Q: What does r²SCAN give for Ca5Al2 [R-3m]?
A: The shear modulus G is 19 GPa and the modulus of elasticity is 46 GPa.